First-principles data

SnIrP (P21/c, monoclinic) by r2SCAN meta-GGA -> energy of formation -0.48 eV per atom
La3Mg3IrPt2 (P-62m) by r2SCAN meta-GGA -> energy of formation -0.85 eV per atom
In3MgLa5 (P63/mcm, hexagonal) by r2SCAN meta-GGA -> energy of formation -0.47 eV per atom
CaRh6In5 (Cmmm) by r2SCAN meta-GGA -> energy of formation -0.55 eV per atom
C13H12O2 (P-1, triclinic) by r²SCAN+rVV10 -> energy of formation -0.14 eV per atom
Pd2IrMg4 (R-3m, rhombohedral) by r2SCAN meta-GGA -> energy of formation -0.48 eV per atom
Ga2Cu3Ca (Cmcm, orthorhombic) by r2SCAN meta-GGA -> energy of formation -0.26 eV per atom
Ba3Pd2Ag (R-3c) by r2SCAN meta-GGA -> energy of formation -0.45 eV per atom
RbMgCl3·6H2O (C2/c, monoclinic) by r2SCAN meta-GGA -> energy of formation -1.34 eV per atom
AsSeCl (P3m1) by r²SCAN+rVV10 -> energy of formation -0.45 eV per atom
Pd2TaTi (P4/mmm, tetragonal) by r2SCAN meta-GGA -> energy of formation -0.41 eV per atom
Mo3TlSe3 (P63/m, hexagonal) by r²SCAN+rVV10 -> energy of formation -0.57 eV per atom